We ran r2SCAN+rVV10 on the (100) CaTiN2 surface (space group Pmmn) (7.2 Å film) and found that its surface energy is 1.49 J/m².
When the (11-20) TiHf2NbC4 surface (space group R3m) (8.0 Å film) is calculated with r2SCAN+SOC (remark: doubtful: it includes the strain energy of another functional's geometry), the surface energy is 3.62 J/m².
When the (0001) surface of Pt7Ag2 (space group P-31m) (13.8 Å film) is calculated with PET-MAD-S 1.6 (machine-learned potential), the surface energy is 1.42 J/m².
When the (11-20) surface of HgZnSSe (space group R3m) (6.0 Å film) is calculated with PBEsol, the surface energy is 0.26 J/m².
When the (110) RbK2P surface (space group Fm-3m) (14.0 Å film) is calculated with PET-MAD-S 1.6 (machine-learned potential), the surface energy is 0.30 J/m².
When the (111) IrRh3 surface (space group Pm-3m) (6.6 Å film) is calculated with optB88-vdW (remark: doubtful: it includes the strain energy of another functional's geometry), the surface energy is 2.36 J/m².
When the (001) NiHfAs2 surface (space group Pnma) (6.5 Å film) is calculated with optB88-vdW (remark: doubtful: it includes the strain energy of another functional's geometry), the surface energy is 1.34 J/m².
We ran vdW-DF3-opt2 on the (101) BaIn2Te4 surface (space group P4/nbm) (13.6 Å film) (remark: doubtful: it includes the strain energy of another functional's geometry) and found that its surface energy is 0.50 J/m².
When the (010) CaBiO3 surface (space group P21/c) (12.0 Å film) is calculated with LDA (remark: doubtful: it includes the strain energy of another functional's geometry), the surface energy is 0.77 J/m².
When the (110) surface of NaCNS (space group Pnma) (9.6 Å film) is calculated with PET-MAD-S 1.6 (machine-learned potential), the surface energy is 0.28 J/m².
We ran HSE06 on the (100) Ag2B2SSe3 surface (space group C2) (9.0 Å film) and found that its surface energy is 0.41 J/m².
We ran PET-OMat-S (machine-learned potential) on the (10-10) Tl2MnGeCl6 surface (space group R-3) (8.3 Å film) (remark: not the ground state) and found that its surface energy is 0.02 J/m².
We ran LDA on the (11-20) Hf2C surface (space group R-3m) (8.1 Å film) (remark: doubtful: it includes the strain energy of another functional's geometry) and found that its surface energy is 3.06 J/m².
We ran r2SCAN on the (0001) V3Zn3Al surface (space group P63/m) (8.7 Å film) and found that its surface energy is 1.76 J/m².
We ran AM05 on the (11-20) BaZnAl2 surface (space group R-3m) (4.3 Å film) (remark: doubtful: it includes the strain energy of another functional's geometry) and found that its surface energy is 0.84 J/m².
When the (010) Pd2B surface (space group Pnnm) (7.6 Å film) is calculated with HSEsol (remark: doubtful: it includes the strain energy of another functional's geometry), the surface energy is 1.85 J/m².
When the (100) surface of BaZnAlSi2 (space group I-4m2) (4.4 Å film) is calculated with MACE-MPA-0 (machine-learned potential), the surface energy is 0.67 J/m².
When the (100) SrZn2Al5 surface (space group Immm) (10.4 Å film) is calculated with vdW-DF3-opt2 (remark: doubtful: it includes the strain energy of another functional's geometry), the surface energy is 0.86 J/m².
When the (110) surface of Ge4C (space group C2/m) (14.4 Å film) is calculated with PET-OMat-S (machine-learned potential), the surface energy is 0.76 J/m².
When the (110) NbW5Mo4 surface (space group P4/mmm) (6.7 Å film) is calculated with PBEsol, the surface energy is 3.39 J/m².
We ran HSE06 on the (110) RuPt4Pd surface (space group P4/mmm) (3.9 Å film) (remark: doubtful: it includes the strain energy of another functional's geometry) and found that its surface energy is 2.13 J/m².
We ran PBEsol+D3 on the (100) KInTe2 surface (space group I4/mcm) (4.3 Å film) (remark: doubtful: it includes the strain energy of another functional's geometry) and found that its surface energy is 0.37 J/m².
When the (100) surface of rutile GeO2 (space group P42/mnm) (11.1 Å film) is calculated with rSCAN (remark: doubtful: it includes the strain energy of another functional's geometry), the surface energy is 1.24 J/m².
We ran r2SCAN on the (10-10) surface of CaZnSn (space group P63mc) (12.0 Å film) and found that its surface energy is 1.25 J/m².
When the (11-20) BaSrPt2Ga2 surface (space group P-3m1) (4.4 Å film) is calculated with optB88-vdW (remark: doubtful: it includes the strain energy of another functional's geometry), the surface energy is 0.77 J/m².
When the (100) surface of RuN2 (space group Pnnm) (6.1 Å film) is calculated with HSEsol+SOC (remark: doubtful: it includes the strain energy of another functional's geometry), the surface energy is 3.15 J/m².
When the (001) NaCl-type NpN surface (9.6 Å film) is calculated with PBEsol, the surface energy is 1.65 J/m².
We ran CHGNet 0.3.0 (machine-learned potential) on the (110) TaMn2Ge surface (space group Fm-3m) (4.2 Å film) and found that its surface energy is 1.13 J/m².
We ran r2SCAN on the (010) SnGe3Se3Te surface (space group Cm) (6.1 Å film) and found that its surface energy is 0.34 J/m².
When the (101) surface of LaCr2P2 (space group I4/mmm) (3.6 Å film) is calculated with rev-vdW-DF2 (remark: doubtful: it includes the strain energy of another functional's geometry), the surface energy is 1.76 J/m².
We ran PBEsol on the (010) CsRbPb2Bi2 surface (space group Imm2) (14.0 Å film) and found that its surface energy is 0.22 J/m².
When the (100) TaIrO4 surface (space group C2/m) (17.8 Å film) is calculated with r2SCAN, the surface energy is 1.67 J/m².